DFT results

## Na5LiB6O12 [C2, #5], (103) facet
r²SCAN results
surface formation energy: 0.37 J m-2

## Cs3SI [P4/nmm], (101) surface
r²SCAN results
surface formation energy: 0.08 J m-2

## CsTl3In4Se6 [C2/m], (111) surface
r²SCAN+rVV10 results
surface formation energy: 0.41 J m-2

## LiAlGeSe4 [I-4, #82], (101) facet
r²SCAN results
remark: perhaps lowered by a distortion
surface formation energy: 0.53 J m-2

## cubic perovskite CsMgF3, (211) facet, another cut
r²SCAN results
remark: may be polar
surface formation energy: 1.27 J m-2

## Fe32AsS31 [P4mm], (100) surface
r²SCAN results
surface formation energy: 0.82 J m-2

## ScTi4Mn2 [R-3m, #166], (11-26) facet
r²SCAN results
remark: perhaps lowered by a distortion
surface formation energy: 1.81 J m-2

## ice VIII (H2O), (101) facet
r²SCAN results
surface formation energy: 0.23 J m-2
experiment: H2O (ice, P63/mmc): mean surface energy = 0.109 J/m² (ice/air interface)

## TaV5C3 [C2/m], (010) surface
r²SCAN results
surface formation energy: 2.83 J m-2

## Li6SbOF [F-43m, #216], (210) facet
r²SCAN+rVV10 results
surface formation energy: 0.51 J m-2

## V3PdAu2 [C2/m, #12], (31-1) facet
r²SCAN results
surface formation energy: 1.65 J m-2

## Nb3Mn3ZnSi2 [Pnma, #62], (110) facet
r²SCAN results
surface formation energy: 2.26 J m-2

## TiMnSi [Pnma, #62], (101) facet
r²SCAN results
surface formation energy: 2.22 J m-2

## ZrReN2 [Pnma, #62], (010) facet
PBEsol results
surface formation energy: 1.70 J m-2

## Cu2AuSn [Pmmn, #59], (101) facet
PBEsol results
surface formation energy: 0.96 J m-2

## Tb6Al3Sb [Pmc21, #26], (110) facet
r²SCAN results
surface formation energy: 1.09 J m-2

## Hg3Cd4Te6I2 [Cm, #8], (201) facet
r²SCAN+rVV10 results
surface formation energy: 0.29 J m-2

## Fe3IrO6 [R-3, #148], (21-31) facet
r²SCAN results
remark: may be polar
surface formation energy: 1.27 J m-2

## Si3B22C4 [P1, #1], (10-1) facet
r²SCAN results
surface formation energy: 2.43 J m-2

## Ba(BF4)F [P21, #4], (001) facet
r²SCAN results
surface formation energy: 0.24 J m-2

## Li2Pb2S3 [C2/m, #12], (111) facet
r²SCAN results
surface formation energy: 0.26 J m-2

## LiZn2GaSe4 [I-42m], (102) surface
r²SCAN+rVV10 results
surface formation energy: 0.57 J m-2

## CuAl2PN4 [Pnma, #62], (011) facet
r²SCAN results
surface formation energy: 1.89 J m-2

## Al2O3 [P4/m], (100) surface
r²SCAN results
surface formation energy: 1.26 J m-2
experiment: Al2O3 (phase not stated): mean surface energy = 0.905 J/m² (polycrystal)

## NdFeO3 perovskite, (010) facet
r²SCAN+U results
surface formation energy: 1.31 J m-2

## Bi3InIr4O14 [R-3m], (0001) surface
r²SCAN results
surface formation energy: 1.40 J m-2

## Ca2MnRuO6 [P21/c, #14], (010) facet
r²SCAN results
surface formation energy: 1.35 J m-2

## ClF5 [I4, #79], (101) facet
r²SCAN results
surface formation energy: 0.03 J m-2

## KNbTe2 [R-3m, #166], (10-11) facet
r²SCAN results
remark: perhaps lowered by a distortion
surface formation energy: 0.21 J m-2

## RbK5Si6B18 [Cm, #8], (001) facet
r²SCAN results
remark: may be polar
surface formation energy: 0.82 J m-2

## Ba4MgAgSi2 [I4/mcm, #140], (211) facet
r²SCAN results
surface formation energy: 0.31 J m-2

## YBe4Al [F-43m], (111) surface
r²SCAN results
remark: perhaps lowered by a distortion
surface formation energy: 0.93 J m-2